{"compound": "triclinic C12H16Br2CuN4O2", "space_group": "P-1", "method": "r2SCAN+rVV10 shifted to the HSE06 gap", "refractive index at 589 nm for light polarized at 14° to a": 1.71, "refractive index (589 nm, 47° from c)": 1.86, "refractive index at 589 nm in a direction 43° from the b axis": 1.94}